First-principles data

Compound; Symmetry; Case; Functional; Result
gamma′-Cu3Al(100); -; 6.4 Å film; PBEsol+D3(BJ); work function Φ 4.87 eV
orthorhombic PdNi(001); Pmmn; 21.6 Å film; vdW-DF-cx; "density of states within about 0.2 eV of the Fermi energy 1.738 states/eV per atom; degree of spin polarisation around EF -81.39 %; largest local spin magnetic moment μ_spin 0.851 Bohr magnetons"